Compound, Symmetry, System, Method, Remark, Result, lab value
TiHf₂GeO₈, P2, +0.75% uniaxial strain along [001], DFT-r2SCAN, doubtful, direction-averaged hole mass mh (harmonic mean) 3.002 m₀, -
SrPbTi2O6, Amm2, -3% biaxial strain in the (001) plane, DFT-PBE, doubtful, direction-averaged hole mass mh (harmonic mean) 1.387 m₀, -
Al₂Ga₃InN₆, Cm, -0.75% biaxial strain in the (001) plane, DFT-PBE, -, direction-averaged hole mass mh (harmonic mean) 0.560 m₀; ΔE vs. the undeformed cell 1.690 meV atom⁻¹; avg. in-plane stress (+ = tension) -2.898 GPa, -
HfGeSi₂O₈, Immm, -, DFT-r2SCAN, -, direction-averaged hole mass mh (harmonic mean) 1.517 m₀, -
In₂BAl₂N₅, R3m, -, DFT-PBE, -, direction-averaged hole mass mh (harmonic mean) 0.509 m₀, -
tin monocarbide, P6₃mc, -, DFT-PBE, -, direction-averaged hole mass mh (harmonic mean) 0.177 m₀, -
ordered In₀.₆Al₀.₄N, R3m, -, DFT-r2SCAN, -, direction-averaged hole mass mh (harmonic mean) 0.364 m₀, -
Al₃Ga₂InN₆, Cm, "+3% uniaxial strain along [100], other dimensions held", DFT-PBEsol, -, direction-averaged hole mass mh (harmonic mean) 0.536 m₀; ΔE vs. the undeformed cell 9.932 meV atom⁻¹; applied uniaxial stress (σ > 0 for tension) 9.602 GPa, -
ordered AlP₀.₂₅As₀.₇₅, P3m1, -, DFT-PBE, -, direction-averaged hole mass mh (harmonic mean) 0.304 m₀; VRH shear modulus G 40.21 GPa; Young's modulus (Voigt–Reuss–Hill average) 101.4 GPa; C11 130.1 GPa; C12 47.69 GPa, -
anatase titania, I4₁/amd, +1% biaxial strain in the (110) plane, DFT-PBEsol, doubtful, direction-averaged hole mass mh (harmonic mean) 1.423 m₀, "unstrained TiO2 (anatase, I41/amd): hole mass 0.8 m_e"
ZrAg₂BaTe₄, Cmm2, +1% uniaxial strain along [010], DFT-PBE, -, direction-averaged hole mass mh (harmonic mean) 0.581 m₀; ΔE vs. the undeformed cell 0.537 meV atom⁻¹; applied uniaxial stress (σ > 0 for tension) 0.535 GPa, -
VTa₃O₁₀, Pm, +1.5% biaxial strain in the (001) plane, DFT-r2SCAN, -, direction-averaged hole mass mh (harmonic mean) 2.731 m₀; ΔE vs. the undeformed cell 4.676 meV atom⁻¹; avg. in-plane stress (+ = tension) 3.836 GPa, -
SnTi₂Pb₃O₉, Pm, +1.5% biaxial strain in the (001) plane, DFT-PBEsol, -, direction-averaged hole mass mh (harmonic mean) 0.595 m₀; ΔE vs. the undeformed cell 3.741 meV atom⁻¹; avg. in-plane stress (+ = tension) 3.264 GPa, -
Ti4Pt3NiGe4, R3m, "+3% biaxial strain in the (0001) plane, other dimensions held", DFT-PBEsol, -, direction-averaged hole mass mh (harmonic mean) 0.701 m₀; ΔE vs. the undeformed cell 32.47 meV atom⁻¹; avg. in-plane stress (+ = tension) 9.925 GPa, -
Al₆N₅P, Cm, -, DFT-PBEsol, doubtful, direction-averaged hole mass mh (harmonic mean) 0.374 m₀, -
AlLaBaO₄, I4mm, -, DFT-PBEsol, -, direction-averaged hole mass mh (harmonic mean) 1.195 m₀; VRH shear modulus G 71.66 GPa; Young's modulus (Voigt–Reuss–Hill average) 185.0 GPa; C11 235.8 GPa; C12 101.8 GPa, -